Computed values

Crystal, Space group, Theory, Result
K2PuBr4Cl2, C2/m, r2SCAN+rVV10, "sizes of spin moments (with spin-orbit coupling, Pu) 3.70 μB; net spin moment (with spin-orbit coupling) 3.86 μB per formula unit"
monoclinic Bi₂Ba₂O₅, No. 14, DFT (r2SCAN), bulk modulus 48 GPa
trigonal RuNiTlCl₆, No. 149, r2SCAN+U+rVV10, volume 25.8 Å³/atom
tetragonal TcTa₂, No. 139, DFT (r2SCAN), plasma frequency 5.78 eV; rms Fermi velocity 7.93 ×10⁵ m/s; resistivity times mean free path 12.0 ×10⁻¹⁶ Ω m²; lowest plasma frequency 4.39 eV; highest plasma frequency 6.37 eV; resistivity times mean free path along best axis 9.95 ×10⁻¹⁶ Ω m²